DFT results

When a Zn atom (bonded to 4 O; to 5 O without the defect; 2.18 Å from the defect) at an O vacancy (charge +2; the missing O was bonded to 1 In, 1 Ga and 2 Zn; nearest metals Zn at 2.1 Å, Zn at 2.2 Å, Ga at 2.2 Å, In at 2.3 Å and Ga at 2.9 Å) in melt-quenched amorphous InGaZnO4 (quench rate 3 K/ps) is calculated with LAK on r²SCAN geometries (remark: such values missed their lab check; a learned potential made the glass), the ⁶⁷Zn quadrupolar coupling constant C_Q is -21.6 MHz.